{"formula": "MgO", "case": "S at the O position (S(O)), q = +3, S = 1/2, approximately C1 symmetry", "xc": "r2SCAN on HSE06 geometries", "remark": "this charge is never the stable one", "total magnesium spin population [electrons]": 0.02, "total oxygen spin population [electrons]": 0.64, "total sulfur spin population [electrons]": 0.34}
{"formula": "β-Si3N4", "case": "Si-Mg pair (Si(N)–Mg(Si)), 0 charge state, spin-1/2, at the N site with 3 Si neighbors at an average distance of 1.73 Å, near-Cs symmetry", "xc": "HSE06", "total magnesium spin population [electrons]": 0.13, "total nitrogen spin population [electrons]": 0.28, "total silicon spin population [electrons]": 0.59}